First-principles data

Formula	Space group	Method	Volume [Å³ per atom]
BeZn2O3	Imm2, #44	r2SCAN	9.9